DFT results

crystal; case; method; remark; result
SiH2(NHtBu)2 adsorbed on α-cristobalite SiO2(101) with 4.9 F per nm²; 0.61 intact molecules per nm²; r²SCAN+rVV10; -; "deformation energy of the surface 0.03 eV; deformation energy of the adsorbate 0.03 eV; interaction energy of the deformed adsorbate and surface -0.67 eV; nonlocal dispersion term of the adsorption energy -0.44 eV"
hexafluoroacetylacetone (enol) adsorbed on GaN(0001), with OH on three in four of the top Ga atoms and H2O on the rest; 0.95 intact molecules per nm²; r²SCAN+rVV10; "the slab has an unscreened polarization field; the surface is metastable, as it has a lower form; at best metastable, as a reacted form is lower in r2SCAN+rVV10"; "deformation energy of the surface 0.25 eV; deformation energy of the adsorbate 0.71 eV; interaction energy of the deformed adsorbate and surface -1.75 eV; nonlocal dispersion term of the adsorption energy -0.45 eV"
MoO2Cl2 adsorbed on AlN(10-10), with one F on each top Al and one H on each top N; 1.08 intact molecules per nm²; r²SCAN+rVV10; -; "deformation energy of the surface 0.11 eV; deformation energy of the adsorbate 0.69 eV; interaction energy of the deformed adsorbate and surface -1.69 eV; nonlocal dispersion term of the adsorption energy -0.40 eV; zero-point energy change on adsorption 0.03 eV; highest harmonic wavenumber of the adsorbate 1047 cm-1"